compound & symmetry & case & theory & remark & result & experiment \\
\hline
TaAu5 & C2/m & -1.5% biaxial strain in the (001) plane & DFT (PBEsol) & - & calculated E_gap 0.0 eV & - \\
ordered Ta0.5Nb0.5As0.5P0.5 & Imm2 & - & PET-OMat-S (machine-learned potential) & - & cell volume per atom 17 Å^3/atom & - \\
AlB3P2Sb2 & Cmm2 & - & DFT (PBEsol) & without LO-TO splitting & highest Γ-point phonon frequency 619 1/cm & - \\
LuGa2Ge2 & I4/mmm & - & r²SCAN+D3(BJ)-ATM & - & calculated E_gap 0.0 eV & - \\
CaCu2As2 & P-3m1 & on the lattice of CaMn2As2 & DFT (LDA) & - & density of states within about 0.2 eV of the Fermi energy 0.546 states/eV per atom & - \\
TiMo3C2N2 & P-3m1 & - & MACE-MPA-0 (machine-learned potential) & - & lowest optical phonon frequency at Γ (imaginary shown as negative) 70.09 1/cm & - \\
ordered Sc0.4In0.6N & Imm2 & - & MACE-MPA-0 (machine-learned potential) & - & cell volume per atom 16 Å^3/atom & - \\
Ti2PtPdIn2 & P-6m2 & - & DFT (PBEsol) & - & lowest optical phonon frequency at Γ (imaginary shown as negative) 45.01 1/cm & - \\
Ba2Rh2Si3Ge3 & C2 & - & LAK & - & density of states within about 0.4 eV of the Fermi energy 0.396 states/eV per atom & - \\
CoAsS & P213 & - & DFT (LDA) & - & calculated direct band gap 1.162 eV & - \\
MgZr2Ge & P4/mmm & - & PET-MAD-S 1.6 (machine-learned potential) & - & incompressibility 88 GPa & - \\
PbCu2O3 & Cmmm & on the lattice of BaCu2O3 & r²SCAN-L & - & density of states within about 0.2 eV of the Fermi energy 0.345 states/eV per atom & - \\
CaAl2PtPb & Fmm2 & - & DFT (PBEsol) & - & cell volume per atom 21 Å^3/atom & - \\
ScAl2Si2 & P-3m1 & - & DFT (PBEsol) & - & lowest optical phonon frequency at Γ (imaginary shown as negative) 158.7 1/cm; 300 K lattice-scattering resistivity in the basal plane 10.73 micro-ohm cm; phonon-limited resistivity along the c axis at 300 K 126.2 micro-ohm cm; electron-phonon mass enhancement parameter λ 0.256; electron MFP at 300 K 10.96 nm & - \\
LiLaYC3O9F & P3m1 & - & hybrid DFT (HSE06) & doubtful: it includes the strain energy of another functional's geometry & ΔE_mix vs. P-6m2 LiLa2C3O9F and P-6m2 LiY2C3O9F 3.526 meV per atom & - \\
YGa3 & Pm-3m & - & DFT (r2SCAN) & - & formation energy from the elements -0.5 eV/atom & - \\
GeCl3 & R-3 & on the lattice of SiCl3 & HISS & - & calculated direct band gap 5.452 eV & - \\
K2TeBr4I2 & I4/m & +1.5% biaxial strain in the (001) plane & PET-MAD-S 1.6 (machine-learned potential) & - & energy relative to the unstrained structure 0.801 meV per atom; average in-plane stress (σ_xx + σ_yy)/2 (tensile > 0) 0.215 GPa & - \\
Ca2HgSSe2 & Cmc2_1 & - & DFT (PBEsol) & - & harmonic mean of the directional hole effective masses 0.895 m_0; isotropic shear modulus μ (Hill approximation) 10.40 GPa; Young's modulus E in the Hill approximation 28.84 GPa; ν_H 0.387; aggregate compressional wave velocity V_P 3.529 km s⁻¹ & - \\
Al2In2AsBi3 & Pmm2 & - & DFT (PBEsol) & - & transverse wave speed c_T in a polycrystalline solid 1.779 km s⁻¹; Debye temperature from elastic constants 186.0 K & - \\
ordered Cs0.5K0.5AgO2 & C2 & -1% biaxial strain in the (001) plane & HSE06+BSE & - & E_b (lowest direct exciton) 2.063 eV; energy of the lowest optically active exciton 2.304 eV & - \\
Ba2YAg5S6 & C2/m & -0.5% biaxial strain in the (010) plane & DFT (PBEsol) & - & distance from sulfur to the furthest atom in its first coordination sphere 3.237 angstrom; lattice strain perpendicular to the (010) planes 0.422 % & - \\
ferroelectric LiNbO3 & R3c & -1% biaxial strain in the (11-20) plane & evGW@r²SCAN & - & calculated direct band gap 5.970 eV & unstrained LiNbO3 (R3c): smallest direct gap 4.3 eV (single crystal, 298 K, direct transition) \\
Au2ZnSnS4 & I-42m & - & DFT (r2SCAN) & - & formation energy from the elements -0.3 eV/atom & - \\
hcp cobalt & - & +4.5% shear strain between [1-100] and [0001] & DFT (PBEsol) & - & magnetic moment per atom 1.6 Bohr magnetons per atom & unstrained Co (P63/mmc): saturation moment per atom 1.72 μB (from saturation magnetisation) \\
SrCa3O4 & Pm-3m & - & DFT (r2SCAN) & - & direction-averaged optical dielectric constant 3.528; mean long-wavelength refractive index 1.878; extraordinary minus ordinary refractive index 0.000 & - \\
V2TaSn & Cmcm & -2.25% biaxial strain in the (001) plane & DFT (PBEsol) & - & calculated E_gap 0.0 eV & - \\
MnMg3Se4 & P-42m & - & r²SCAN+rVV10 & doubtful: it includes the strain energy of another functional's geometry & formation energy from the elements -1.3 eV/atom & - \\
BeZnS2 & Pmn2_1 & - & DFT (PBEsol) & - & calculated E_gap 2.7 eV & - \\
InMnGaF6 & P312 & -3% biaxial strain in the (0001) plane & mTASK & - & largest on-site spin moment 4.738 μ_B & - \\
ZrTaMo2 & Fm-3m & on the lattice of ZrTaNb2 & DFT (PBEsol) & - & density of states within about 0.2 eV of the Fermi energy 1.303 states/eV per atom; mean magnitude of the group velocity on the Fermi surface 4.876 10⁵ m/s & - \\
CoPdAgIn & Pmmm & +4.5% shear strain between [001] and [010] & DFT (r2SCAN) & without LO-TO splitting & highest Γ-point phonon frequency 195 1/cm & - \\